Task: estimate the r²SCAN result for NaSrHg2 (space group Fm-3m).
Answer: ratio of the second-greatest to the greatest of the three principal plasma energies 1

Task: estimate the DD-RSH-CAM with spin-orbit coupling result for monoclinic Zn2P2Se6 (space group No. 12).
Answer: computed band gap 2.53 eV